Simulation summary

Within DFT (r2SCAN), Nb3AuZn in P2_13, no. 198 is found to have a density of 10.63 g/cm³, an energy above competing phases of 50 meV/atom, a cohesive energy of 4.97 eV/atom and a states at Fermi level of 0.73 per eV per atom.
Hg5Sn2F12 in P-1, no. 2 was studied in r2SCAN+rVV10, where its density equals 7.73 g/cm³, its energy above competing phases equals 3 meV/atom and its cohesive energy equals 3.17 eV/atom.